* TaV3Pt4Al4 (P-43m, cubic): HISS average electron effective mass 0.47 m₀
* ordered In0.5Al0.5P0.75Sb0.25 (Amm2, orthorhombic): r²SCAN average electron effective mass 0.16 m₀
* ordered ZrSe0.25S0.75 (I4mm, tetragonal): r²SCAN volume 19 Å³/atom
* InSbSe2 (R-3m, rhombohedral): GGA-PBEsol softest optical mode frequency at q = 0 (negative if unstable) 57.02 1/cm
* SrAuBi (F-43m, cubic): LDA electronic density of states near the Fermi level (within about 0.4 eV) 0.144 states/eV per atom
* ordered Ta1.5Nb0.5Rh2In (Amm2, orthorhombic), +0.8% biaxial strain parallel to (010): HSE calculated energy band gap 0.0 eV
* Ti2RhZn (Fm-3m, cubic): optPBE-vdW (remark: without LO-TO splitting) highest-frequency Γ mode without LO–TO splitting 215 1/cm
* TiLi2 (P6/mmm, hexagonal): r²SCAN electronic density of states near the Fermi level (within about 0.2 eV) 0.820 states/eV per atom, mean Fermi velocity ⟨vF⟩ 3.407 10⁵ m/s, unscreened plasma energy averaged over polarisation directions 4.298 eV, in-plane Drude plasma frequency 3.200 eV, c-axis Drude plasma frequency 5.910 eV, orientation-averaged ρλ product 10.80 10⁻¹⁶ Ω m²
* Hf3TiIn (Imm2, orthorhombic), +3% [100] uniaxial strain: HSE calculated energy band gap 0.0 eV
* Na2AsPS4 (P1, triclinic), +1% [001] uniaxial strain: r²SCAN softest optical mode frequency at q = 0 (negative if unstable) 61.73 1/cm, average high-frequency dielectric constant 4.842, isotropically averaged refractive index n(λ → ∞) 2.200
* CdHg2S3 (Cmc2_1, orthorhombic): GGA-PBEsol volume 25 Å³/atom
* WPt (Pmma), on the lattice of VPt: LDA mean Fermi velocity ⟨vF⟩ 4.364 10⁵ m/s
* Au6SnSb (Fm-3m, cubic): GGA-PBEsol electronic density of states near the Fermi level (within about 0.2 eV) 0.338 states/eV per atom, GH 5.89 GPa, modulus of elasticity (Hill average) 17.41 GPa, elastic stiffness c11 144.7 GPa, elastic stiffness c12 123.9 GPa, elastic stiffness c44 3.96 GPa
* ScGe (scandium monogermanide) (Cmcm, orthorhombic), shear strain of +1.5% between the [001] and [100] directions: r²SCAN electronic density of states near the Fermi level (within about 0.2 eV) 0.470 states/eV per atom, mean Fermi velocity ⟨vF⟩ 4.760 10⁵ m/s, E(ε) − E(0) 1.387 meV per atom, σ_shear 1.560 GPa
* FeCoTe2 (P-3m1, trigonal): GGA-PBEsol electronic density of states near the Fermi level (within about 0.4 eV) 1.018 states/eV per atom, maximum zone-centre vibrational frequency of the computational cell 241.9 1/cm, mixing enthalpy with respect to P63/mmc CoTe and P63/mmc FeTe 19.77 meV per atom
* ordered Si0.5Sn0.5 (P-6m2, hexagonal), +2% biaxial strain parallel to (0001): GGA-PBEsol (remark: without LO-TO splitting) highest-frequency Γ mode without LO–TO splitting 428 1/cm